Calculations on C-doped monoclinic ZrO₂ (P21/c) with 12.5% of cation sites substituted (zero pressure, one Zr₂₈C₄O₆₄ SQS) with r2SCAN+rVV10 yield a cell angle beta of 98.7 deg and a V/N_cation of 35.39 Å³.
Calculations on monoclinic (P21/c) Hf0.5Zr0.5O2 with La on 12.5% of the cation sites and Nb on 12.5% of the cation sites (stress-free, one quasi-random Hf12Zr12La4Nb4O64 cell) with r2SCAN+rVV10 yield a cell angle beta of 98.5 deg and a V/N_cation of 36.09 Å³.